{"formula": "Si0.5Ge0.5(100)-(2×1), with one Cl on each dimer atom versus amorphous SiO2 with 4.1 OH per nm²", "case": "initial uptake of SiHCl3 with no inhibitor, precursor at 10 Pa", "xc": "transition-state theory on r2SCAN+rVV10 (no better than guessing on published processes)", "remark": "this method missed its lab check on sticking probabilities; first steps on ideal surfaces, not a film's selectivity; one patch of a glass that a learned potential made; the limits are for a further step that takes 1 s or no time; the slab has a lower form; this approach missed its lab check on selectivity; uptake on Cl-terminated SiGe may be too low", "lower bound on log₁₀ of the uptake rate on Cl-passivated SiGe relative to that on SiO₂ (T = 400 °C)": -20.5, "lower bound on log₁₀ of the uptake rate on Cl-passivated SiGe relative to that on SiO₂ (T = 500 °C)": -19.4, "lower bound on log₁₀ of the uptake rate on Cl-passivated SiGe relative to that on SiO₂ (T = 600 °C)": -18.5, "upper limit of log10 uptake-rate selectivity for Cl-terminated SiGe over SiO₂ at 400 °C": -8.7, "upper limit of log10 uptake-rate selectivity for Cl-terminated SiGe over SiO₂ at 500 °C": -7.4, "upper limit of log10 uptake-rate selectivity for Cl-terminated SiGe over SiO₂ at 600 °C": -6.4}